the asymmetric 38.8° grain boundary (-8 -11 10)/(16 -5 -2) (Σ95) in fcc Rh was studied in DFT (r2SCAN) (remark: a lower structure may exist), where its excess volume per area equals 0.35 Å and its shortest Rh-Rh distance equals 2.38 Å. the (1 0 -1 -2)/(-1 6 -5 -16) asymmetric grain boundary (41°) in hcp Ru was studied in DFT (r2SCAN), where its excess volume per area equals 0.31 Å and its shortest Ru-Ru distance equals 2.30 Å. Within DFT (r2SCAN), the asymmetric 33.6° grain boundary (-2 -13 5)/(-3 -3 2) (Σ33) in CsCl-type ScAl (remark: a lower structure may exist; may depend on the cell's size) is found to have an excess volume per area of 0.34 Å, a shortest Al-Al distance of 2.58 Å, a shortest Al-Sc distance of 2.78 Å and a shortest Sc-Sc distance of 2.93 Å. the NiAl grain boundary (CsCl prototype, asymmetric tilt, rotation axis [110], rotation angle 45.0°, GB planes (-2 2 7)/(-5 5 3)) was studied in DFT (r2SCAN), where its excess volume per area equals 0.35 Å, its shortest Al-Al distance equals 2.58 Å, its shortest Al-Ni distance equals 2.26 Å and its shortest Ni-Ni distance equals 2.34 Å.